Calculated properties

With r²SCAN+rVV10, we obtain for a top Hf atom (originally bonded to 5 O) carrying 1 CH3COO (the surface has 1 H on its O atoms) on bare a-HfO2 (in-plane supercell area: 1.19 nm2) (remark: one patch of a glass that a learned potential made) a Bader charge of the Hf atom of 2.74 e, a total Bader charge of the ligands of -0.75 e, an outward displacement of the Hf atom of 0.15 Å, a length of the Hf atom's shortest bond to the surface of 2.00 Å and a number of the Hf atom's remaining bonds to the surface of 5.